Simulation summary

With r²SCAN, we obtain for Ba2CaGa2 (space group R-3m) an absorption of a small sphere in water (400 to 700 nm) of 18 μm²/μm³ and an absorption of a small sphere in water (700 to 1350 nm) of 5.8 μm²/μm³.
With r2SCAN+rVV10, we obtain for NaPu4Br10 (space group I4/m) a nearest neighbours (Pu–Br) of 3.09 Å and a nearest neighbours (Na–Br) of 3.13 Å.
With r²SCAN, we obtain for In4GaSn5 (space group Cmmm) a states at the Fermi level of 0.50 per eV per atom.
With r²SCAN, we obtain for AgTaWO6 (space group R3) a gap slope with pressure of -42.5 meV/GPa, a calculated gap slope with log volume of 5.95 eV, a calculated least direct gap slope with log volume of 6.37 eV and a hydrostatic bulk modulus of 140 GPa.
With r²SCAN, we obtain for Cu2AgAu2Zn2 (space group C2/m) a nearest neighbours (Cu–Cu) of 2.56 Å, a nearest neighbours (Cu–Zn) of 2.61 Å, a nearest neighbours (Cu–Au) of 2.65 Å and a nearest neighbours (Cu–Ag) of 2.81 Å.
Calculations on Ni5Zn4 (space group I4/mmm) with r²SCAN yield a unscreened plasma energy of free electrons of 3.93 eV, a least unscreened plasma energy over polarisations of 3.67 eV, a lowest plasmon of 12.01 eV, a plasmonic quality −ε1/ε2 at 633 nm of 0.67, a sunlight absorbed by an opaque piece of 34 % and a daylight through a 10 nm film of 28 %.
With r²SCAN, we obtain for MoPt3Zn2 (space group P4/mmm) a colour CIELAB (L*) of 83, a colour CIELAB (a*) of -3, a colour CIELAB (b*) of 4 and a colour CIELAB (C*) of 5.
With r2SCAN+rVV10, we obtain for the 119Sn Mössbauer spectrum of Fr2SnBi2 (space group Ibam) an isomer shift against CaSnO3 or SnO2 (Sn) of 2.02 mm/s, a quadrupole splitting (Sn) of 0.07 mm/s, a field gradient Vzz (Sn) of -0.81 ×10²¹ V/m² and a field gradient's asymmetry (Sn) of 0.73.
With r²SCAN, we obtain for SrZnBe2F8 (space group C2/m) a nearest neighbours (Be–F) of 1.52 Å, a nearest neighbours (Zn–F) of 1.94 Å and a nearest neighbours (Sr–F) of 2.48 Å.
With r²SCAN, we obtain for CsPtNpO6 (space group Imma) a states at Fermi level with spin-orbit coupling of 0.60 per eV per atom.
Calculations on Ca3PtAg2 (space group Cmmm) with r²SCAN yield a shear modulus of 21.4 GPa, a Young's modulus of 56.0 GPa, a Poisson ratio of 0.31, a density of 6.26 g/cm³, a hydrostatic bulk modulus of 49.1 GPa and a universal anisotropy index of 0.21.
With r²SCAN, we obtain for CuIrS2 (space group P2_1/m) a shear modulus of 33.2 GPa, a Young's modulus of 90.3 GPa, a Poisson ratio of 0.36, a density of 7.26 g/cm³, a hydrostatic bulk modulus of 104 GPa and a universal anisotropy index of 3.9.
With HSE, we obtain for Pm6IrO12 (space group R-3) (remark: 4f levels left out) a calculated least direct gap of 2.15 eV.
Calculations on Tl5SbSe4 (space group C2/m) with r2SCAN+rVV10 yield a volume of 30.1 Å³ per atom.
With r²SCAN, we obtain for In5Ga2Sn4 (space group P2/m) a mean Bader basin volume (In) of 26.1 Å³, a mean Bader basin volume (Ga) of 20.3 Å³ and a mean Bader basin volume (Sn) of 27.3 Å³.
With HSE, we obtain for SrRh2(SeO3)4 (space group P2/m) a calculated band gap of 3.25 eV.